First-principles data

Crystal & Case & Functional & Remark & Result \\
\hline
Mo(CO)⁻ formation through loss of neutral C$_6$H$_6$ in DEA to gaseous Mo(C$_6$H$_6$)(CO) & - & CCSD(T)//ωB97X-D3(BJ) & not checked against measurements; some of this molecule's thresholds have a large triples correction; a ground state's spin is unsure & thermochemical threshold energy at 0 K 2.00 eV \\
amorphous In-Ga-O with In:Ga = 2:1 & O atom (bonded to 3 Ga; to 1 In and 3 Ga without the defect; 2.64 Å from the defect) at an O vacancy with one H 4.1 Å away (charge -1; as H on metal; the missing O was bonded to 1 In and 2 Ga; the metals nearest to the vacant site are In at 1.6 Å, In at 1.6 Å, In at 2.9 Å, In at 3.2 Å and Ga at 3.5 Å) & r2SCAN & such values missed their lab check; a learned potential made the glass; metals trap two of the electrons, and in HSE06 such forms are almost never as stable as charge +1 & quadrupole coupling C_Q of ¹⁷O 3.40 MHz; field-gradient asymmetry η 0.23 \\
oxidative attack of aqueous H$_2$SO$_5$ on the Si–C bond of the Si(OH)F$_2$-CH$_3$ cluster used to model a low-κ organosilicate & 3 additional explicit water molecules, 1 M preassociated etchant, stepwise oxidation & ωB97M-V/C-PCM//B3LYP-D4 & this method missed its lab check; probably too high, as this functional overestimates saddles with a long O-O bond & Gibbs energy of the second transition state relative to the separated reactants (C-O forms, Si-C breaks, O-O breaks and 2 H transfers, 25 °C) 160.3 kJ/mol \\
[Ce(C$_3$H$_2$O$_4$)$_2$(H$_2$O)$_4$]⁻ in aqueous solution & square antiprismatic, doublet, ligand bound by 4 carboxyl O; ligand, in any protonation state: malonate & B3LYP-D4/C-PCM with no outer waters & - & O-H bond length of the most positive H 0.971 Å; zero-point energy 526.2 kJ/mol; coordination number of Ce 8 \\